Computed values

Calculations on Y2PCl2F (Pmmm) with PET-MAD-S 1.6 (machine-learned potential) yield a bulk modulus of 63 GPa.
With GGA-PBE, we obtain for SnGeSi4N8 (Pm) a lattice parameter a of 7.946 angstrom, a unit-cell edge length b of 3.039 angstrom, a unit-cell edge length c of 7.974 angstrom, a density of 4.134 g cm⁻³, a mean nearest-neighbour (NN) spacing of 1.778 angstrom and a lattice angle β of the conventional cell of 119.8 deg.
With PET-MAD-S 1.6 (machine-learned potential), we obtain for Sn2CdPb2Te5 (P4mm) a lowest optical phonon frequency at Γ (imaginary shown as negative) of -41.64 cm-1.
With GGA-PBE, we obtain for Ga6PAs5 (Cm) (biaxial ε_∥ = -0.75%, (001) plane) a calculated band gap E_g of 0.4 eV.
Calculations on Co2Ag2Si2O7 (Ama2) with PBE+U yield a V/N of 13 Å³ per atom.
Calculations on WGe2 (I4/mmm) with GGA-PBE yield a V/N of 16 Å³ per atom.
With optB88-vdW, we obtain for ZnMnO2 (Pmc2_1) (biaxial ε_∥ = -1%, (001) plane) a V/N of 13 Å³ per atom.
Calculations on cubic CdS (F-43m) with GGA-PBEsol yield a calculated lowest direct band-gap energy E_dir of 0.971 eV. In experiments on it, the band gap is 2.4 eV (zincblende, 300 K, direct).
With GGA-PBE, we obtain for Cu5In3O4 (C2/m) a density of electronic states g(E) within roughly 0.4 eV on either side of the Fermi level of 0.190 states/eV per atom, a Voigt–Reuss–Hill shear modulus of 7.44 GPa and a Young's modulus (Voigt–Reuss–Hill average) of 21.20 GPa.
With GGA-PBEsol, we obtain for MoNb (Cmm2) (biaxial ε_∥ = -0.5%, (001) plane) a density of electronic states g(E) within roughly 0.2 eV on either side of the Fermi level of 0.634 states/eV per atom, a strain-induced change in total energy of 0.927 meV per atom and a mean in-plane stress (negative in compression) of -1.683 GPa.
Calculations on Mn2ZrTiO6 (R3) (+2.4% biaxial strain in the (0001) plane) with HSE (remark: not the ground state) yield a maximum atom-resolved spin moment of 4.566 μ_B.
Calculations on Si3C2Ge (Pmm2) with PET-OMat-S (machine-learned potential) yield a V/N of 13 Å³ per atom.
Calculations on SnPb2S2Se (Imm2) (-1% [100] uniaxial strain) with DFT-LDA yield a strain-induced change in total energy of 0.557 meV per atom and a tension-positive uniaxial stress of -0.713 GPa.
Calculations on Ni2Sb2S3Se3 (R3) with DFT-LDA yield a density of electronic states g(E) within roughly 0.2 eV on either side of the Fermi level of 0.552 states/eV per atom.
Calculations on LaMg7 (P4/mmm) ((001) biaxial strain, ε_∥ = +2%, ε_⊥ = 0) with SevenNet-l3i5 (machine-learned potential) yield a strain-induced change in total energy of 4.654 meV per atom and a mean in-plane stress (negative in compression) of 1.406 GPa.
With rev-vdW-DF2, we obtain for ReSnSe4 (P-3m1) a V/N of 23 Å³ per atom.